Calculated properties

I-42d CdSiAs2(101) on I-42d AgGaSe2(101), fit 2 was studied in r2SCAN+rVV10 with HSE06 band edges (remark: this method missed its lab check), where its valence band discontinuity ΔE<sub>v</sub> (positive if higher in CdSiAs<sub>2</sub>) equals 0.79 eV and its conduction band discontinuity ΔE<sub>c</sub> (positive if higher in CdSiAs<sub>2</sub>) equals 0.85 eV.